Within r²SCAN+SOC, a neutral palladium antisite on the tantalum site in Ga2Pd9Ta in P4/mmm (48 atoms per supercell, pure elements as reference) (remark: doubtful: it includes the strain energy of another functional's geometry) is found to have a formation energy of 2.35 eV. The neutral hydrogen interstitial in SnCuPdSc in F-43m (32 atoms per supercell, pure elements as reference) was studied in HSE06 (remark: doubtful: it includes the strain energy of another functional's geometry), where its formation energy equals 0.72 eV. A neutral strontium antisite on the zinc site in Zn2Sr2Sb2O in P63/mmc (42 atoms per supercell, pure elements as reference) was studied in r²SCAN+D3(BJ), where its formation energy equals 0.52 eV. A neutral Ba interstitial in BaMg8Al4 in I4/mmm (52-atom cell, from the pure elements) was studied in r2SCAN, where its formation energy equals 3.09 eV. Within PET-MAD-S 1.6 (machine-learned potential), a neutral C-on-Ge antisite (site 2 of 7) in Ge7C in Imm2 (32-atom cell, C-rich) is found to have a formation energy of 2.54 eV. Within r²SCAN-L, a neutral missing platinum atom (site 3 of 3) in Pt3Sr in R-3m (36-atom cell, Pt-rich growth conditions) (remark: doubtful: it includes the strain energy of another functional's geometry) is found to have a formation energy of 1.67 eV. Within PET-MAD-S 1.6 (machine-learned potential), a neutral missing germanium atom in Nb2Zr3Ge3 in P63/mcm (32 atoms per supercell, pure elements as reference) is found to have a formation energy of 3.57 eV. Within PBEsol, a neutral Cu interstitial in In3Al4AsSb6 in R3m (42-atom cell, from the pure elements) (remark: doubtful: it relaxed to a cell whose proportions differ from the given one's by over 8%) is found to have a formation energy of 1.39 eV.